- VScO in P4/nmm, #129: phonons alone in r2SCAN, at 300 K r2SCAN electron mean free path at 300 K, including any spin-orbit correction 10.5 nm, resistivity due to electron-phonon scattering at 300 K 15.34 micro-ohm cm
- NbCoSi in Pnma: phonons alone in r2SCAN, at 300 K r2SCAN electron mean free path at 300 K, including any spin-orbit correction 10.5 nm, intrinsic (phonon-limited) resistivity ρ_e-ph at T = 300 K (r²SCAN plus SOC correction, if any) 47.62 micro-ohm cm
- SnZrGe in Cmcm, #63: the Boltzmann equation for a metal (on r2SCAN's electron-phonon coupling, with PBEsol's spin-orbit correction) r2SCAN electron mean free path at 300 K, including any spin-orbit correction 7.5 nm, intrinsic (phonon-limited) resistivity ρ_e-ph at T = 300 K (r²SCAN plus SOC correction, if any) 36.09 micro-ohm cm, 300 K resistivity of 8-nm-wide square nanowires from r2SCAN, corrected for spin-orbit interaction where applicable 49.8 micro-ohm cm, electron Drude lifetime τ_D at T = 300 K from r2SCAN, with spin–orbit correction if any 11.8 fs, resistivity anisotropy ρ_max/ρ_min 3.39, electron-phonon resistivity at 300 K along the direction of highest conductivity 26.88 micro-ohm cm
- ZnNd4S3 in I4/mmm, #139: phonons alone in r2SCAN, at 300 K r2SCAN electron mean free path at 300 K, including any spin-orbit correction 9.8 nm, resistivity due to electron-phonon scattering at 300 K 40.64 micro-ohm cm
- Hf4AlP in I422: the Boltzmann equation for a metal (on r2SCAN's electron-phonon coupling, with PBEsol's spin-orbit correction) r2SCAN electron mean free path at 300 K, including any spin-orbit correction 9.7 nm, resistivity due to electron-phonon scattering at 300 K 32.18 micro-ohm cm, 300 K resistivity of 8-nm-wide square nanowires from r2SCAN, corrected for spin-orbit interaction where applicable 40.3 micro-ohm cm, electron Drude lifetime τ_D at T = 300 K from r2SCAN, with spin–orbit correction if any 19.3 fs, resistivity anisotropy ρ_max/ρ_min (r2SCAN, with any spin-orbit correction) 1.56, minimum over directions of the phonon-limited resistivity ρ at 300 K (r2SCAN, with SOC correction if any) 24.50 micro-ohm cm
- InTcZr2 in P4/mmm, #123: phonons alone in r2SCAN, at 300 K r2SCAN electron mean free path at 300 K, including any spin-orbit correction 12.2 nm, intrinsic (phonon-limited) resistivity ρ_e-ph at T = 300 K (r²SCAN plus SOC correction, if any) 31.85 micro-ohm cm
- PtYGe in Pnma, #62: the Boltzmann equation for a metal (on r2SCAN's electron-phonon coupling, with PBEsol's spin-orbit correction) r2SCAN electron mean free path at 300 K, including any spin-orbit correction 5.6 nm, intrinsic (phonon-limited) resistivity ρ_e-ph at T = 300 K (r²SCAN plus SOC correction, if any) 37.94 micro-ohm cm, 300 K resistivity of 8-nm-wide square nanowires from r2SCAN, corrected for spin-orbit interaction where applicable 37.1 micro-ohm cm, electron Drude lifetime τ_D at T = 300 K from r2SCAN, with spin–orbit correction if any 8.8 fs, resistivity anisotropy ρ_max/ρ_min 2.21, electron-phonon resistivity at 300 K along the direction of highest conductivity 24.96 micro-ohm cm
- MoTiN2 in Pmmn, #59: phonons alone in r2SCAN, at 300 K r2SCAN electron mean free path at 300 K, including any spin-orbit correction 14.9 nm, resistivity due to electron-phonon scattering at 300 K 26.76 micro-ohm cm
- La4Ge2As in I-42d: phonons alone in r2SCAN, at 300 K r2SCAN electron mean free path at 300 K, including any spin-orbit correction 1.3 nm, intrinsic (phonon-limited) resistivity ρ_e-ph at T = 300 K (r²SCAN plus SOC correction, if any) 289.65 micro-ohm cm
- Ti3N2 in R-3c, #167: phonons alone in r2SCAN, at 300 K r2SCAN electron mean free path at 300 K, including any spin-orbit correction 4.9 nm, resistivity due to electron-phonon scattering at 300 K 44.70 micro-ohm cm
- Sn2Sc in Cmcm, #63: the Boltzmann equation for a metal (on r2SCAN's electron-phonon coupling, with PBEsol's spin-orbit correction) r2SCAN electron mean free path at 300 K, including any spin-orbit correction 7.8 nm, resistivity due to electron-phonon scattering at 300 K 20.55 micro-ohm cm, 300 K resistivity of 8-nm-wide square nanowires from r2SCAN, corrected for spin-orbit interaction where applicable 29.3 micro-ohm cm, electron Drude lifetime τ_D at T = 300 K from r2SCAN, with spin–orbit correction if any 9.8 fs, resistivity anisotropy ρ_max/ρ_min (r2SCAN, with any spin-orbit correction) 1.78, minimum over directions of the phonon-limited resistivity ρ at 300 K (r2SCAN, with SOC correction if any) 15.37 micro-ohm cm
- W7Zr in Im-3m, #229: the Boltzmann equation for a metal (on r2SCAN's electron-phonon coupling, with PBEsol's spin-orbit correction) r2SCAN electron mean free path at 300 K, including any spin-orbit correction 21.9 nm, resistivity due to electron-phonon scattering at 300 K 5.69 micro-ohm cm, 300 K resistivity of 8-nm-wide square nanowires from r2SCAN, corrected for spin-orbit interaction where applicable 23.4 micro-ohm cm, electron Drude lifetime τ_D at T = 300 K from r2SCAN, with spin–orbit correction if any 22.7 fs, resistivity anisotropy ρ_max/ρ_min (r2SCAN, with any spin-orbit correction) 1.00, minimum over directions of the phonon-limited resistivity ρ at 300 K (r2SCAN, with SOC correction if any) 5.69 micro-ohm cm
- Al3Os2 in I4/mmm, #139: the Boltzmann equation for a metal (on r2SCAN's electron-phonon coupling, with PBEsol's spin-orbit correction) r2SCAN electron mean free path at 300 K, including any spin-orbit correction 8.1 nm, intrinsic (phonon-limited) resistivity ρ_e-ph at T = 300 K (r²SCAN plus SOC correction, if any) 22.01 micro-ohm cm, 300 K resistivity of 8-nm-wide square nanowires from r2SCAN, corrected for spin-orbit interaction where applicable 30.0 micro-ohm cm, electron momentum relaxation time at 300 K (Drude model) 15.4 fs, resistivity anisotropy ρ_max/ρ_min (r2SCAN, with any spin-orbit correction) 3.90, minimum over directions of the phonon-limited resistivity ρ at 300 K (r2SCAN, with SOC correction if any) 16.56 micro-ohm cm
- Al2Tc3 in P4/nmm, #129: phonons alone in r2SCAN, at 300 K r2SCAN electron mean free path at 300 K, including any spin-orbit correction 9.1 nm, resistivity due to electron-phonon scattering at 300 K 22.11 micro-ohm cm
- In2AsS in P4/mmm, #123: phonons alone in r2SCAN, at 300 K r2SCAN electron mean free path at 300 K, including any spin-orbit correction 10.5 nm, intrinsic (phonon-limited) resistivity ρ_e-ph at T = 300 K (r²SCAN plus SOC correction, if any) 16.94 micro-ohm cm
- Al3Ru2 in I4/mmm, #139: phonons alone in r2SCAN, at 300 K r2SCAN electron mean free path at 300 K, including any spin-orbit correction 22.3 nm, intrinsic (phonon-limited) resistivity ρ_e-ph at T = 300 K (r²SCAN plus SOC correction, if any) 8.39 micro-ohm cm
- HfTi3N4 in Cmmm: the Boltzmann equation for a metal (on r2SCAN's electron-phonon coupling, with PBEsol's spin-orbit correction) r2SCAN electron mean free path at 300 K, including any spin-orbit correction 3.2 nm, resistivity due to electron-phonon scattering at 300 K 23.17 micro-ohm cm, 300 K resistivity of 8-nm-wide square nanowires from r2SCAN, corrected for spin-orbit interaction where applicable 27.3 micro-ohm cm, electron Drude lifetime τ_D at T = 300 K from r2SCAN, with spin–orbit correction if any 4.4 fs, resistivity anisotropy ρ_max/ρ_min (r2SCAN, with any spin-orbit correction) 1.11, minimum over directions of the phonon-limited resistivity ρ at 300 K (r2SCAN, with SOC correction if any) 22.32 micro-ohm cm
- Re5Ta4Hf in P4/mmm, #123: the Boltzmann equation for a metal (on r2SCAN's electron-phonon coupling, with PBEsol's spin-orbit correction) r2SCAN electron mean free path at 300 K, including any spin-orbit correction 11.7 nm, resistivity due to electron-phonon scattering at 300 K 15.54 micro-ohm cm, 300 K resistivity of 8-nm-wide square nanowires from r2SCAN, corrected for spin-orbit interaction where applicable 31.0 micro-ohm cm, electron Drude lifetime τ_D at T = 300 K from r2SCAN, with spin–orbit correction if any 16.4 fs, resistivity anisotropy ρ_max/ρ_min (r2SCAN, with any spin-orbit correction) 1.41, minimum over directions of the phonon-limited resistivity ρ at 300 K (r2SCAN, with SOC correction if any) 14.05 micro-ohm cm
- NbMo3 in Fm-3m: phonons alone in r2SCAN, at 300 K r2SCAN electron mean free path at 300 K, including any spin-orbit correction 13.9 nm, intrinsic (phonon-limited) resistivity ρ_e-ph at T = 300 K (r²SCAN plus SOC correction, if any) 5.71 micro-ohm cm
- Ni4ErP2 in P42/mnm, #136: phonons alone in r2SCAN, at 300 K r2SCAN electron mean free path at 300 K, including any spin-orbit correction 3.8 nm, intrinsic (phonon-limited) resistivity ρ_e-ph at T = 300 K (r²SCAN plus SOC correction, if any) 47.72 micro-ohm cm
- CuV2C in P63/mmc, #194: phonons alone in r2SCAN, at 300 K r2SCAN electron mean free path at 300 K, including any spin-orbit correction 2.7 nm, resistivity due to electron-phonon scattering at 300 K 38.60 micro-ohm cm
- Sn2Lu in Cmcm, #63: the Boltzmann equation for a metal (on r2SCAN's electron-phonon coupling, with PBEsol's spin-orbit correction) r2SCAN electron mean free path at 300 K, including any spin-orbit correction 8.4 nm, resistivity due to electron-phonon scattering at 300 K 19.29 micro-ohm cm, 300 K resistivity of 8-nm-wide square nanowires from r2SCAN, corrected for spin-orbit interaction where applicable 28.4 micro-ohm cm, electron Drude lifetime τ_D at T = 300 K from r2SCAN, with spin–orbit correction if any 9.1 fs, resistivity anisotropy ρ_max/ρ_min (r2SCAN, with any spin-orbit correction) 1.83, minimum over directions of the phonon-limited resistivity ρ at 300 K (r2SCAN, with SOC correction if any) 14.43 micro-ohm cm
- Cu5Ca in P6/mmm, #191: phonons alone in r2SCAN, at 300 K r2SCAN electron mean free path at 300 K, including any spin-orbit correction 18.1 nm, intrinsic (phonon-limited) resistivity ρ_e-ph at T = 300 K (r²SCAN plus SOC correction, if any) 5.77 micro-ohm cm
- Hf6O in R-3, #148: the Boltzmann equation for a metal (on r2SCAN's electron-phonon coupling, with PBEsol's spin-orbit correction) r2SCAN electron mean free path at 300 K, including any spin-orbit correction 7.6 nm, intrinsic (phonon-limited) resistivity ρ_e-ph at T = 300 K (r²SCAN plus SOC correction, if any) 61.81 micro-ohm cm, 300 K resistivity of 8-nm-wide square nanowires from r2SCAN, corrected for spin-orbit interaction where applicable 77.2 micro-ohm cm, electron Drude lifetime τ_D at T = 300 K from r2SCAN, with spin–orbit correction if any 19.3 fs, resistivity anisotropy ρ_max/ρ_min (r2SCAN, with any spin-orbit correction) 1.61, minimum over directions of the phonon-limited resistivity ρ at 300 K (r2SCAN, with SOC correction if any) 46.27 micro-ohm cm
- PdBr in R-3m, #166: phonons alone in r2SCAN, at 300 K r2SCAN electron mean free path at 300 K, including any spin-orbit correction 4.0 nm, intrinsic (phonon-limited) resistivity ρ_e-ph at T = 300 K (r²SCAN plus SOC correction, if any) 125.31 micro-ohm cm
- La2GaAs in Cmcm: phonons alone in r2SCAN, at 300 K r2SCAN electron mean free path at 300 K, including any spin-orbit correction 4.8 nm, intrinsic (phonon-limited) resistivity ρ_e-ph at T = 300 K (r²SCAN plus SOC correction, if any) 88.60 micro-ohm cm
- A15 V3As in Pm-3n, #223: phonons alone in r2SCAN, at 300 K r2SCAN electron mean free path at 300 K, including any spin-orbit correction 4.0 nm, resistivity due to electron-phonon scattering at 300 K 75.38 micro-ohm cm
- GaTi2N in P63/mmc, #194: phonons alone in r2SCAN, at 300 K r2SCAN electron mean free path at 300 K, including any spin-orbit correction 7.7 nm, intrinsic (phonon-limited) resistivity ρ_e-ph at T = 300 K (r²SCAN plus SOC correction, if any) 21.93 micro-ohm cm
- NiV2Ti2 in I4/mmm, #139: phonons alone in r2SCAN, at 300 K r2SCAN electron mean free path at 300 K, including any spin-orbit correction 2.4 nm, intrinsic (phonon-limited) resistivity ρ_e-ph at T = 300 K (r²SCAN plus SOC correction, if any) 37.78 micro-ohm cm
- Ta2HfN in P4/nmm, #129: the Boltzmann equation for a metal (on r2SCAN's electron-phonon coupling, with PBEsol's spin-orbit correction) r2SCAN electron mean free path at 300 K, including any spin-orbit correction 3.5 nm, resistivity due to electron-phonon scattering at 300 K 37.66 micro-ohm cm, 300 K resistivity of 8-nm-wide square nanowires from r2SCAN, corrected for spin-orbit interaction where applicable 43.8 micro-ohm cm, electron Drude lifetime τ_D at T = 300 K from r2SCAN, with spin–orbit correction if any 6.7 fs, resistivity anisotropy ρ_max/ρ_min (r2SCAN, with any spin-orbit correction) 1.83, minimum over directions of the phonon-limited resistivity ρ at 300 K (r2SCAN, with SOC correction if any) 31.98 micro-ohm cm
- Ta2NbAu2 in I4/mmm: the Boltzmann equation for a metal (on r2SCAN's electron-phonon coupling, with PBEsol's spin-orbit correction) r2SCAN electron mean free path at 300 K, including any spin-orbit correction 4.0 nm, resistivity due to electron-phonon scattering at 300 K 35.56 micro-ohm cm, 300 K resistivity of 8-nm-wide square nanowires from r2SCAN, corrected for spin-orbit interaction where applicable 43.1 micro-ohm cm, electron Drude lifetime τ_D at T = 300 K from r2SCAN, with spin–orbit correction if any 8.5 fs, resistivity anisotropy ρ_max/ρ_min (r2SCAN, with any spin-orbit correction) 1.68, minimum over directions of the phonon-limited resistivity ρ at 300 K (r2SCAN, with SOC correction if any) 30.75 micro-ohm cm
- cubic Ti2C: phonons alone in r2SCAN, at 300 K r2SCAN electron mean free path at 300 K, including any spin-orbit correction 9.5 nm, intrinsic (phonon-limited) resistivity ρ_e-ph at T = 300 K (r²SCAN plus SOC correction, if any) 27.22 micro-ohm cm